compound & symmetry & case & theory & remark & result \\
\hline
Co$_6$Al$_2$BC & R-3m & - & PBEsol & - & mean density of states in a window of roughly ±0.4 eV centred on E$_F$ 0.751 states/eV per atom; electron spin polarization in an energy window around E$_F$ -11.71 %; highest spin moment of any atom 0.176 μ_B \\
MnIrPt6 & I4/mmm & - & LDA & - & mean density of states in a window of roughly ±0.4 eV centred on E$_F$ 1.102 states/eV per atom; highest spin moment of any atom 3.736 μ_B \\
V$_5$Au$_7$ & C2/m & - & PBEsol & - & mean density of states in a window of roughly ±0.4 eV centred on E$_F$ 1.013 states/eV per atom; electron spin polarization in an energy window around E$_F$ 14.16 %; highest spin moment of any atom 1.554 μ_B \\
pyrochlore Y$_2$Mo$_2$O$_7$ & - & -1% biaxial strain in the (001) plane & r2SCAN & - & mean density of states in a window of roughly ±0.4 eV centred on E$_F$ 0.219 states/eV per atom; electron spin polarization in an energy window around E$_F$ 99.95 %; highest spin moment of any atom 1.759 μ_B; strain-induced change in total energy 2.919 meV atom⁻¹; half-trace of the in-plane stress tensor (compression negative) -3.615 GPa \\
MnFe3N4 & Amm2 & - & PBEsol & - & mean density of states in a window of roughly ±0.4 eV centred on E$_F$ 0.775 states/eV per atom; energy relative to the I-42m ordering -1.794 meV atom⁻¹ \\
Yb4SiSe3 & Pmmm & - & r2SCAN & doubtful: the average over energy may be far from the value at the Fermi level itself, and can even change the other way & mean density of states in a window of roughly ±0.4 eV centred on E$_F$ 6.449 states/eV per atom \\
Y$_7$LuC$_3$N & R3m & at 4.5 GPa & BEEF-vdW & - & mean density of states in a window of roughly ±0.4 eV centred on E$_F$ 0.761 states/eV per atom \\
W$_2$VS$_4$Se$_2$ & P3m1 & spins alternating (10-10) planes & r2SCAN+D3(BJ) & - & mean density of states in a window of roughly ±0.4 eV centred on E$_F$ 0.183 states/eV per atom; highest spin moment of any atom 0.460 μ_B \\
PdCu$_4$ & P4$_2$/m & +2.4% biaxial strain in the (001) plane & v2-sregTM & - & mean density of states in a window of roughly ±0.4 eV centred on E$_F$ 0.308 states/eV per atom \\
Au$_9$CuAg$_2$ & Cmmm & - & vdW-DF-C09 & - & mean density of states in a window of roughly ±0.4 eV centred on E$_F$ 0.268 states/eV per atom \\
Sc$_{10}$CoRu & P-1 & - & r2SCAN & doubtful: the average over energy may be far from the value at the Fermi level itself, and can even change the other way & mean density of states in a window of roughly ±0.4 eV centred on E$_F$ 0.985 states/eV per atom \\
Hf$_7$P$_3$ & P6$_3$mc & - & LDA & - & mean density of states in a window of roughly ±0.4 eV centred on E$_F$ 0.830 states/eV per atom \\
Ag$_5$Pd$_5$Sn$_2$ & Pmmm & Pmmm order with 67% unlike pairs & PBEsol & - & mean density of states in a window of roughly ±0.4 eV centred on E$_F$ 0.323 states/eV per atom \\
VIn$_3$O$_6$ & R3 & spins alternating (10-10) planes & PBEsol & doubtful: the average over energy may be far from the value at the Fermi level itself, and can even change the other way & mean density of states in a window of roughly ±0.4 eV centred on E$_F$ 0.399 states/eV per atom \\
NiGaSi$_2$O$_6$ & R3 & R3 order with 50% unlike pairs & vdW-DF2 & - & mean density of states in a window of roughly ±0.4 eV centred on E$_F$ 0.185 states/eV per atom; electron spin polarization in an energy window around E$_F$ -44.06 %; highest spin moment of any atom 1.530 μ_B \\
Nb$_4$WCr$_3$N$_4$ & Amm2 & +0.5% uniaxial strain along [100] & HSE12 & - & mean density of states in a window of roughly ±0.4 eV centred on E$_F$ 0.257 states/eV per atom \\